DFT results

Within PBEsol+DMFT, IrCo4Ni3 in P3m1 is found to have a largest local d moment surviving at long times in the paramagnet of 0.957 Bohr magnetons, a largest unscreened (instantaneous) d-shell local moment of 1.674 Bohr magnetons and a quasiparticle mass enhancement 1/Z of 2.252.

Within PBEsol+DMFT, Li2NiPbO4 in #10 is found to have a largest local d moment surviving at long times in the paramagnet of 1.885 Bohr magnetons and a largest unscreened (instantaneous) d-shell local moment of 1.918 Bohr magnetons.

Within PBEsol+DMFT, FeCo4Al5 in #123 is found to have a largest local d moment surviving at long times in the paramagnet of 0.473 Bohr magnetons, a largest unscreened (instantaneous) d-shell local moment of 1.671 Bohr magnetons and a quasiparticle mass enhancement 1/Z of 1.488.

Co5Pd4Ni in P3m1 was studied in PBEsol+DMFT, where its largest local d moment surviving at long times in the paramagnet equals 1.670 Bohr magnetons, its largest unscreened (instantaneous) d-shell local moment equals 1.926 Bohr magnetons and its quasiparticle mass enhancement 1/Z equals 3.268.